DFT results

compound; symmetry; system; theory; remark; ⁶⁷Zn Fermi contact parameter a [MHz]; ⁶⁷Zn anisotropic hyperfine constant b (A∥ = a + 2b) [MHz]
indium gallium zinc oxide InGaZnO4; P2/m, No. 10; Zn-on-In antisite (Zn(In)), Ga and Zn ordered in rows, charge +1, spin 1, on the In site with 6 O at a mean 2.19 Å, about Cs symmetry, nucleus: Zn with 6 O at 2.05 to 2.24 Å, part of the defect, 2.09 Å from the atom with the most spin; r²SCAN on HSE06 geometries; the isotropic part lacks core polarization; -33.8; -5.05
wurtzite ZnO; P63mc, No. 186; C replacing O (C(O)), charge +1, spin 3/2, about C3v symmetry, nucleus: Zn with 3 O at 1.93 Å and 1 C at 2.17 Å, 2.17 Å from the atom with the most spin; DD-PBE0 on HSE06 geometries; "this charge is never the stable one; the isotropic part lacks core polarization"; -4.08; 4.17
diamond cubic Si; -; Zn interstitial (Zn(i)), charge +1, spin 1/2, about Td symmetry, nucleus: Zn with 10 Si at 2.47 to 2.77 Å, part of the defect and with the most spin; DD-PBE0 on HSE06 geometries; "probably depends on the cell's size; the isotropic part lacks core polarization"; 676; 0.00